CdO8W2Zn (P2, monoclinic), under biaxial strain of -3% in the (001) plane, other dimensions fixed
functional: DFT (PBEsol)
energy relative to the unstrained cell: 22.96 meV/atom
mean in-plane stress, positive in tension: -10.83 GPa